Calculations on the (100) surface of Sr2FeSbO6 (P21/c) with r2SCAN+U yield a surface energy of 1.41 J/m².
Calculations on the (10-11) surface of SrNi2Al9 (P6/mmm) (no spin) with r2SCAN yield a surface energy of 1.15 J/m².
With r2SCAN, we obtain for Sc6Se5S (10-1) (No. 12) a surface energy of 0.60 J/m².
Calculations on La2ZnO4 (001) (No. 62) with r2SCAN yield a surface energy of 0.92 J/m².
With r2SCAN, we obtain for half-Heusler TiNiSb (100) a surface energy of 1.37 J/m².
Calculations on MnV2O5 (100) (No. 63) with r2SCAN yield a surface energy of 0.91 J/m².
Calculations on Ba2CuScO4 (101) (No. 123) with r2SCAN yield a surface energy of 0.89 J/m².
Calculations on ZrVO4 (10-1) (No. 13) with r2SCAN yield a surface energy of 1.29 J/m².
Calculations on Mg2Ge3O8 (11-20) (No. 186) with r2SCAN yield a surface energy of 1.24 J/m².
With r2SCAN, we obtain for the (10-1) surface of Mn13Fe2 (P-1) a surface energy of 1.96 J/m².
Calculations on CdGaSbTe (01-15) (No. 160) with r2SCAN+rVV10 (remark: may be polar) yield a surface energy of 0.60 J/m².
Calculations on Ba2Sr3Pd (015) (No. 71) with r2SCAN (remark: perhaps lowered by a distortion) yield a surface energy of 0.39 J/m².
With r2SCAN, we obtain for Zr4TlC2 (001) (No. 63) a surface energy of 1.66 J/m².
Calculations on BiTeSe (20-1) (No. 12) with r2SCAN yield a surface energy of 0.08 J/m².
Calculations on SrPt2As2 (10-1) (No. 14) with r2SCAN+rVV10 yield a surface energy of 0.93 J/m².
Calculations on the (100) surface of MgZn3O4 (Pmn21) with r2SCAN yield a surface energy of 1.27 J/m².